Computed values

Task: estimate the HSE06 result for a Sn-for-Ti substitution in titanium(IV) sulfide (TiS₂) (space group I4₁/amd) (1-in-8 replacement) (remark: doubtful: it includes the strain energy of another functional's geometry).
Answer: substitution energy 3.55 eV

Q: What does PET-MAD-S 1.6 (machine-learned potential) give for a Hf-for-Zr substitution in ScZrBi (space group I4/mmm) (1-in-10 replacement)?
A: The substitution energy is 0.32 eV.

Task: estimate the optB88-vdW result for an In-for-Si substitution in TiSiC₂ (space group P6₃mc) (1-in-8 replacement) (remark: doubtful: it includes the strain energy of another functional's geometry).
Answer: substitution energy 3.29 eV

Q: What does LDA give for a Bi-for-Zr substitution in zirconium trisulphide (ZrS₃) (space group P2₁/m) (1-in-8 replacement) (remark: doubtful: it includes the strain energy of another functional's geometry)?
A: The substitution energy is 5.41 eV.

Task: estimate the PET-OMAD-S (machine-learned potential) result for V substituting for Y in AlB2-type YB2 (space group P6/mmm) (1 in 8).
Answer: substitution energy 0.30 eV

Task: estimate the TM result for an Ag-for-Au substitution (site 1 of 3) in Sr₂MgAu₄Ge₃ (space group P4̄m2) (1-in-16 replacement) (remark: doubtful: it includes the strain energy of another functional's geometry).
Answer: substitution energy 0.26 eV

Task: estimate the r2SCAN-L result for W substituting for Ti (13-fold site) in Ti6FeIn2 (space group P-62m) (1 in 18) (remark: doubtful: it includes the strain energy of another functional's geometry).
Answer: substitution energy 1.02 eV

Task: estimate the optB88-vdW result for a Ga-for-Pt substitution (next to 6 Se) in PtSeTe (space group C2/m) (1-in-12 replacement) (remark: doubtful: it includes the strain energy of another functional's geometry).
Answer: substitution energy -0.48 eV

Task: estimate the rMS-RPBEl result for a Hg-for-Al substitution in Nb₄AlC₂P (space group P6̄m2) (1-in-4 replacement) (remark: doubtful: it includes the strain energy of another functional's geometry).
Answer: substitution energy 0.53 eV

Q: What does LDA give for a Sb-for-Bi substitution in Sc₄ZrNi₂Bi (space group Fmmm) (1-in-4 replacement) (remark: doubtful: it includes the strain energy of another functional's geometry)?
A: The substitution energy is -0.69 eV.

Q: What does HSE06 give for In substituting for Tl in Rb2NaTlF6 (space group Fm-3m) (1 in 4)?
A: The substitution energy is -3.26 eV.

Task: estimate the LDA result for a Bi-for-Te substitution in Cu₄TiTe₄ (space group I4̄2m) (1-in-16 replacement) (remark: doubtful: it includes the strain energy of another functional's geometry).
Answer: substitution energy 1.60 eV